| Compound | Symmetry | Case | Theory | Remark | Change in the relaxed work of separation per P atom (its segregation energy from the crystal to the new surface, negative if it embrittles) [eV] | Relative change in the relaxed work of separation (from the pure crystal's) [%] | Relaxed work of separation (both faces together) [J/m²] |
|---|---|---|---|---|---|---|---|
| CoSi2 | Fm-3m | cleavage through a sheet of P on Si sites in the (111) plane, fluorite-type structure, 2.05 P per nm² or 1 per 4 primitive cells of the plane, neutral cell, cut between atomic planes 1.53 Å apart, with Si outermost on both sides | r²SCAN+rVV10 on r²SCAN geometries | not checked against measurements | -0.81 | -6.9 | 3.58 |